MgAl$_{2}$SnO$_{6}$ (P$\bar{3}$m1, #164), under 3 GPa; HSE06+D3; calculated smallest direct gap: 1.672 eV; median energy of the optical transitions: 12.86 eV
Bi$_{3}$InS$_{6}$ (R3m, #160), under 1 GPa; rev-vdW-DF2; calculated smallest direct gap: 0.634 eV
In3Ga2As5 (C2); SCAN (remark: doubtful: the gap is so narrow that the bands may be crossed or inverted); calculated smallest direct gap: 0.119 eV
C$_{7}$H$_{3}$ClN$_{2}$O$_{2}$ (P$\bar{1}$, #2), +1.6% strain along [010], no Poisson relaxation; SG4; calculated smallest direct gap: 2.748 eV
RbZnAuTe$_{2}$ (Cmme, #67), +1.2% (010) biaxial strain; DFT-HSE06; calculated smallest direct gap: 2.544 eV; energy relative to the unstrained cell: 0.768 meV/atom; mean in-plane stress, positive in tension: 0.327 GPa
Rb$_{3}$CoH$_{6}$ (Fm$\bar{3}$m, #225); HSEsol; calculated smallest direct gap: 4.401 eV
ScInO$_{3}$ (P6$_{3}$/mmc, #194); DFT (LDA); calculated smallest direct gap: 2.410 eV
wurtsalt ZnZrN$_{2}$ (P3m1, #156); DD-RSH-CAM; calculated smallest direct gap: 4.132 eV
Na$_{2}$YAsO$_{4}$ (P2/m, #10); DD-PBE0; calculated smallest direct gap: 3.371 eV
C$_{20}$Cl$_{14}$N$_{4}$ (P$\bar{1}$, #2), under 3 GPa; DFT (LDA); calculated smallest direct gap: 1.207 eV
GeSe$_{2}$ (I$\bar{4}$2d, #122), +2.4% (001) biaxial strain; GW (G0W0@HSE06); calculated smallest direct gap: 3.448 eV; vs experiment: unstrained GeSe2 (P21/c): band gap = 2.5 eV (crystalline)
ordered Ba$_{0.5}$Ca$_{0.5}$Cu$_{2}$O$_{3}$ (P2$_{1}$/m, #11); r2SCAN0; calculated smallest direct gap: 1.611 eV